transition-state theory on HSE06-D3(BJ)//r2SCAN+rVV10 gives the reaction O-[C6H15Si]* + Hf(NMe2)4 → O-Hf(NMe2)3* + [C6H15Si]NMe2 (Hf(NMe2)4 = tetrakis(dimethylamido)hafnium) at a full inhibitor layer of butyl(dimethylamino)dimethylsilane (bound by SiMe2(nBu)(NMe2) + H* → SiC6H15* + C2H7N; 2.5 per nm²), less one molecule per cell, on a-HfO2 (6.7 OH/nm²) (supercell area 1.19 nm², p_gas = 10 Pa) (remark: not checked against measurements; from a constrained structure, not a true saddle; one patch of a glass that a learned potential made; with estimated vibrations) a log10 of the rate constant of the reaction from the adsorbed state in s⁻¹ (250 °C) of -5.2.